Calculations on As on Ga's site in ZnInGaO4 [R3m] (ordered model, charge +2, no free-carrier scattering, 1e20 defects/cm³) with r²SCAN + T-matrix and Boltzmann transport (remark: this method missed its lab check on dopants that give free carriers; the defect's scattering is probably a little low; the real, disordered material conducts heat much less well) yield a phonon thermal conductivity normal to the c-axis at room temperature of 24.3 W/m·K and a κ_L ∥ c at room temperature of 18.6 W/m·K.

Calculations on the etch step (*NH)2(*O)SiF + H(g) → (*NH)(*O)SiHF + *NH• (H• breaking the Si-N back bond, from the Si side; NH in place of two of the site's O neighbours) on α-cristobalite SiO2(101) with 4.9 ≡Si-OH per nm² (one OH per surface Si bearing it) (lateral cell area of 1.63 nm²) with HSE06-D3(BJ)//r²SCAN+rVV10 (remark: not checked against measurements; the product is barely a minimum) yield an energy of the product relative to the separated reactants of 1.28 eV.

With hybrid DFT (HSE06), we obtain for the In-vacancy pair (InHf–VO) in monoclinic HfO2 [P21/c, monoclinic] (charge 0, spin 1/2, on the O site with 3 Hf at a mean 2.08 Å, about C1 symmetry, nucleus: Hf with 6 O at 1.99 to 2.22 Å, 3.26 Å from the atom with the most spin) (remark: this charge is never the stable one; the isotropic part lacks core polarization) a ¹⁷⁷Hf isotropic hyperfine parameter a_iso of 56.4 MHz and a dipolar ¹⁷⁷Hf hyperfine coupling constant T (A∥ = a_iso + 2T) of 5.36 MHz.